## tetragonal Ba2TiSnO6 [P4/mmm, tetragonal], under biaxial strain of -2% in the (001) plane
SevenNet-l3i5 (machine-learned potential) results
strain energy: 11.17 meV/atom
average in-plane stress (tensile positive): -6.681 GPa

## trigonal ordered Bi2Se0.75S0.25 [P3m1, trigonal], +2.4% strain applied along the [0001] axis
PBE results
remark: doubtful
strain energy: 2.293 meV/atom